First-principles data

Formula; System; Method; Remark; Oxidation energy of the stoichiometric interface (relative to O2 at 0 K, uncorrected) [eV per O added]
ferroelectric orthorhombic (Pca2_1) Hf0.5Zr0.5O2(001) sandwiched between short-circuited Si-terminated CoSi2(001) electrodes; 8 cation planes thick, ordered alloy, fluorite-type CoSi2 strained to fit the film, abrupt single-domain model, polarization counted from cubic fluorite, with 1/2 O added for each outermost cation at its top interface, polarized away from the top interface; PBEsol with a finer k-mesh on r²SCAN+rVV10 geometries; "not checked against measurements; the electrode is strained by up to 5.1%; includes any change in the interface's reconstruction"; -3.73